When monoclinic C$_{13}$H$_8$ClNO$_4$ (space group No. 9) is calculated with r2SCAN+rVV10, the per-atom electron population of the occupied C(2p) states is 2.7, the occupied C 2p band centre relative to the VBM is -4.48 eV, the per-atom electron population of the occupied H(1s) states is 0.7, the occupied H 1s band centre relative to the VBM is -5.33 eV, the per-atom electron population of the occupied O(2p) states is 4.4 and the occupied O 2p band centre relative to the VBM is -3.72 eV. When Na3TlBi2Se6 (space group C2/m) is calculated with r2SCAN+rVV10, the per-atom electron population of the occupied Se(4p) states is 4.8 and the occupied Se 4p band centre relative to the VBM is -1.81 eV. When Tl3AgU2Te6 (space group C2/m) is calculated with r2SCAN+rVV10, the per-atom electron population of the occupied U(5f) states is 3.0, the centroid of the occupied U 5f PDOS (E$_F$ = 0) is -0.77 eV, the per-atom electron population of the occupied Te(5s) states is 1.7, the centroid of the occupied Te 5s PDOS (E$_F$ = 0) is -10.79 eV, the per-atom electron population of the occupied Te(5p) states is 4.3 and the centroid of the occupied Te 5p PDOS (E$_F$ = 0) is -2.30 eV. We ran r2SCAN on monoclinic Pd$_5$Pt$_2$Cu$_4$ (space group No. 12) and found that its per-atom electron population of the occupied Pd(4d) states is 9.4, its centroid of the occupied Pd 4d PDOS (E$_F$ = 0) is -2.66 eV, its per-atom electron population of the occupied Pt(5d) states is 9.1, its centroid of the occupied Pt 5d PDOS (E$_F$ = 0) is -2.94 eV, its per-atom electron population of the occupied Cu(3d) states is 9.8 and its centroid of the occupied Cu 3d PDOS (E$_F$ = 0) is -2.15 eV. We ran r2SCAN on tetragonal PdInTaO$_6$ (space group No. 102) and found that its per-atom electron population of the occupied Pd(4d) states is 7.8, its occupied Pd 4d band centre relative to the VBM is -3.75 eV, its per-atom electron population of the occupied In(5s) states is 0.5, its occupied In 5s band centre relative to the VBM is -5.43 eV, its per-atom electron population of the occupied In(5p) states is 0.6 and its occupied In 5p band centre relative to the VBM is -3.90 eV. We ran r2SCAN+rVV10 on monoclinic Pb$_2$GeCl$_6$ (space group No. 14) and found that its per-atom electron population of the occupied Cl(3p) states is 5.4 and its occupied Cl 3p band centre relative to the VBM is -2.61 eV. We ran r2SCAN on orthorhombic CoIn$_2$IO$_8$ (space group No. 65) and found that its per-atom electron population of the occupied I(5p) states is 1.4, its occupied I 5p band centre relative to the VBM is -6.91 eV, its per-atom electron population of the occupied O(2p) states is 4.9 and its occupied O 2p band centre relative to the VBM is -2.87 eV. We ran r2SCAN+rVV10 on monoclinic C$_7$H$_7$MgNO$_6$ (space group No. 15) and found that its per-atom electron population of the occupied N(2p) states is 3.7, its occupied N 2p band centre relative to the VBM is -3.55 eV, its per-atom electron population of the occupied H(1s) states is 0.5, its occupied H 1s band centre relative to the VBM is -5.86 eV, its per-atom electron population of the occupied C(2p) states is 2.5 and its occupied C 2p band centre relative to the VBM is -4.69 eV.